Task: estimate the scalar-relativistic ωB97M-V result for a single gas-phase pair of neutral O and Xe atoms (lowest electronic state found, relative to the separate atoms) (remark: not checked against measurements).
Answer: interaction energy at a separation of 0.2 Å 7905.9 eV, interaction energy at a separation of 0.25 Å 4874.2 eV, interaction energy at a separation of 0.3 Å 3218.4 eV, interaction energy at a separation of 0.35 Å 2244.1 eV, interaction energy at a separation of 0.4 Å 1613.9 eV and interaction energy at a separation of 0.45 Å 1175.0 eV

Q: What does scalar-relativistic LDA give for a single gas-phase pair of neutral Ca and Y atoms (lowest electronic state found, relative to the separate atoms) (remark: not checked against measurements)?
A: The interaction energy at a separation of 0.6 Å is 806.7 eV, the interaction energy at a separation of 0.7 Å is 500.4 eV, the interaction energy at a separation of 0.8 Å is 318.0 eV, the interaction energy at a separation of 0.9 Å is 202.9 eV, the interaction energy at a separation of 1 Å is 132.5 eV and the interaction energy at a separation of 1.1 Å is 88.69 eV.

Task: estimate the scalar-relativistic Hartree-Fock result for a single gas-phase pair of neutral Fe and Ru atoms (lowest electronic state found, relative to the separate atoms) (remark: not checked against measurements).
Answer: interaction energy at a separation of 0.25 Å 11584.9 eV, interaction energy at a separation of 0.3 Å 7454.2 eV, interaction energy at a separation of 0.35 Å 5000.2 eV, interaction energy at a separation of 0.4 Å 3481.3 eV, interaction energy at a separation of 0.45 Å 2484.2 eV and interaction energy at a separation of 0.5 Å 1821.4 eV

Task: estimate the scalar-relativistic Hartree-Fock result for a single gas-phase pair of neutral Xe and Ba atoms (lowest electronic state found, relative to the separate atoms) (remark: not checked against measurements).
Answer: interaction energy at a separation of 2.4 Å 5.722 eV, interaction energy at a separation of 2.6 Å 3.305 eV, interaction energy at a separation of 2.8 Å 1.955 eV, interaction energy at a separation of 3 Å 1.208 eV, interaction energy at a separation of 3.25 Å 0.720 eV and interaction energy at a separation of 3.5 Å 0.475 eV

Q: What does scalar-relativistic Hartree-Fock give for an isolated pair of neutral As and Br atoms (lowest electronic state found, relative to the separate atoms) (remark: not checked against measurements)?
A: The interaction energy at a separation of 1.2 Å is 60.93 eV, the interaction energy at a separation of 1.3 Å is 40.19 eV, the interaction energy at a separation of 1.4 Å is 26.02 eV, the interaction energy at a separation of 1.5 Å is 16.37 eV, the interaction energy at a separation of 1.6 Å is 9.871 eV and the interaction energy at a separation of 1.8 Å is 2.702 eV.

Q: What does scalar-relativistic CCSD(T) give for a single gas-phase pair of neutral Sb and Ir atoms (lowest electronic state found, relative to the separate atoms) (remark: not checked against measurements)?
A: The interaction energy at a separation of 0.9 Å is 497.1 eV and the interaction energy at a separation of 1 Å is 315.3 eV.

Q: What does scalar-relativistic LDA give for a single gas-phase pair of neutral Y and La atoms (lowest electronic state found, relative to the separate atoms) (remark: not checked against measurements)?
A: The interaction energy at a separation of 1.4 Å is 52.28 eV, the interaction energy at a separation of 1.5 Å is 34.26 eV, the interaction energy at a separation of 1.6 Å is 22.10 eV, the interaction energy at a separation of 1.8 Å is 8.167 eV, the interaction energy at a separation of 2 Å is 1.280 eV and the interaction energy at a separation of 2.2 Å is -1.617 eV.

Task: estimate the scalar-relativistic CCSD(T) result for a single gas-phase pair of neutral Cu and Rb atoms (lowest electronic state found, relative to the separate atoms) (remark: not checked against measurements).
Answer: interaction energy at a separation of 0.35 Å 4717.8 eV, interaction energy at a separation of 0.4 Å 3281.1 eV, interaction energy at a separation of 0.45 Å 2359.1 eV, interaction energy at a separation of 0.5 Å 1718.4 eV, interaction energy at a separation of 0.6 Å 969.7 eV and interaction energy at a separation of 0.7 Å 548.6 eV

Q: What does scalar-relativistic r2SCAN give for an isolated pair of neutral S and Tl atoms (lowest electronic state found, relative to the separate atoms) (remark: not checked against measurements)?
A: The interaction energy at a separation of 0.7 Å is 629.4 eV, the interaction energy at a separation of 0.8 Å is 380.6 eV and the interaction energy at a separation of 0.9 Å is 233.7 eV.

Q: What does scalar-relativistic Hartree-Fock give for a single gas-phase pair of neutral I and Ta atoms (lowest electronic state found, relative to the separate atoms) (remark: not checked against measurements; lacks spin-orbit coupling, which matters here)?
A: The interaction energy at a separation of 1.1 Å is 206.2 eV, the interaction energy at a separation of 1.2 Å is 139.0 eV, the interaction energy at a separation of 1.3 Å is 95.15 eV, the interaction energy at a separation of 1.4 Å is 64.93 eV, the interaction energy at a separation of 1.5 Å is 44.19 eV and the interaction energy at a separation of 1.6 Å is 29.80 eV.

Task: estimate the scalar-relativistic PBE0 result for a single gas-phase pair of neutral Zn and W atoms (lowest electronic state found, relative to the separate atoms) (remark: not checked against measurements).
Answer: interaction energy at a separation of 0.35 Å 7792.3 eV, interaction energy at a separation of 0.4 Å 5254.3 eV, interaction energy at a separation of 0.45 Å 3674.4 eV, interaction energy at a separation of 0.5 Å 2638.3 eV, interaction energy at a separation of 0.6 Å 1405.8 eV and interaction energy at a separation of 0.7 Å 762.9 eV

Task: estimate the scalar-relativistic MP2 result for a single gas-phase pair of neutral F and Kr atoms (lowest electronic state found, relative to the separate atoms) (remark: not checked against measurements).
Answer: interaction energy at a separation of 1.6 Å 3.241 eV, interaction energy at a separation of 1.8 Å 1.311 eV, interaction energy at a separation of 2 Å 0.637 eV, interaction energy at a separation of 2.2 Å 0.310 eV and interaction energy at a separation of 2.4 Å 0.132 eV

Task: estimate the scalar-relativistic LDA result for a single gas-phase pair of neutral Cl and Ir atoms (lowest electronic state found, relative to the separate atoms) (remark: not checked against measurements; lacks spin-orbit coupling, which matters here).
Answer: interaction energy at a separation of 1 Å 126.8 eV, interaction energy at a separation of 1.1 Å 76.38 eV, interaction energy at a separation of 1.2 Å 45.51 eV, interaction energy at a separation of 1.3 Å 26.17 eV, interaction energy at a separation of 1.4 Å 13.89 eV and interaction energy at a separation of 1.5 Å 6.092 eV

Task: estimate the scalar-relativistic Hartree-Fock result for a single gas-phase pair of neutral Si and Br atoms (lowest electronic state found, relative to the separate atoms) (remark: not checked against measurements).
Answer: interaction energy at a separation of 0.5 Å 1014.0 eV, interaction energy at a separation of 0.6 Å 574.9 eV, interaction energy at a separation of 0.7 Å 337.2 eV, interaction energy at a separation of 0.8 Å 211.2 eV, interaction energy at a separation of 0.9 Å 139.5 eV and interaction energy at a separation of 1 Å 94.77 eV

Task: estimate the scalar-relativistic MP2 result for a single gas-phase pair of neutral Se and Pt atoms (lowest electronic state found, relative to the separate atoms) (remark: not checked against measurements; lacks spin-orbit coupling, which matters here).
Answer: interaction energy at a separation of 1.8 Å -1.159 eV and interaction energy at a separation of 2 Å -3.798 eV

Task: estimate the scalar-relativistic MP2 result for a single gas-phase pair of neutral Ne and Mn atoms (lowest electronic state found, relative to the separate atoms) (remark: not checked against measurements).
Answer: interaction energy at a separation of 0.4 Å 1021.9 eV, interaction energy at a separation of 0.45 Å 715.4 eV, interaction energy at a separation of 0.5 Å 511.0 eV, interaction energy at a separation of 0.6 Å 279.3 eV, interaction energy at a separation of 0.7 Å 167.6 eV and interaction energy at a separation of 0.8 Å 108.5 eV